First-principles data

Crystal & Space group & System & experimental value & Method & Remark & Result \\
\hline
C2H6N10O2 & P-1 & at 4.5 GPa & - & GW (G0W0@HSE06) & - & calculated smallest direct gap 5.891 eV \\
Ca2Ni2O5 & P4/mmm & +1.2% biaxial strain in the (110) plane & - & HSE06 & doubtful & calculated smallest direct gap 0.894 eV \\
Ga$_4$AlInN$_6$ & R3 & - & - & HSE06 & - & calculated smallest direct gap 3.014 eV \\
Pb$_2$OSe & P4/nmm & - & - & HSEsol & - & calculated smallest direct gap 1.916 eV \\
RbTlAu$_2$I$_4$ & I222 & - & - & LC-ωPBE & - & calculated smallest direct gap 8.326 eV \\
LaLuAl$_2$O$_6$ & P$\bar{3}$m1 & - & - & DD-RSH-CAM & - & calculated smallest direct gap 6.779 eV \\
cotunnite HfO$_2$ & - & uniaxially strained by +2% along [010] & unstrained HfO2 (phase not stated): smallest direct gap = 5.9 eV & HSE06 & - & calculated smallest direct gap 5.172 eV; median optical transition energy 10.52 eV \\
Pb2MgZnS4 & Pm & - & - & TASK & - & calculated smallest direct gap 3.510 eV \\
Ag$_3$BrI$_2$ & Imm2 & - & - & HSEsol & - & calculated smallest direct gap 2.213 eV; m$_h$* (harmonic average over directions) 0.501 m_e \\
C$_5$H$_4$F$_2$OS$_2$ & C2/c & biaxially strained by +1% in the (100) plane & - & MS1 & - & calculated smallest direct gap 3.857 eV \\
FrK$_2$AgAu$_2$As$_2$ & C2/m & - & - & r2SCAN & - & calculated smallest direct gap 1.025 eV \\
Ga2SSeTe & Pm & - & - & MVS & - & calculated smallest direct gap 1.118 eV \\